Calculated properties

formula & symmetry & system & method & result \\
\hline
(110)-oriented AgRh(SO4)2 surface & C2/m & terminated by half a layer of O over S, half a layer of O and 2 O, from the bulk band edges & r2SCAN & ionization energy 8.5 eV \\
(11-1)-oriented HfVF6 surface & C2/m & terminated by half a layer of F over F, HfVF2, F, 2 F and F, from the bulk band edges & r2SCAN+U & ionization energy 5.3 eV \\
BaHgSe2 & Pmc21 & - & r2SCAN+rVV10 with HSE06 band edges & p-type pinning level above the valence band edge 0.04 eV; n-type doping limit below the CBM 0.00 eV \\
(100)-oriented Ni2ZrSn surface & Fm-3m & terminated by half a layer of Ni over ZrSn & r2SCAN & E_vac − EF 4.2 eV \\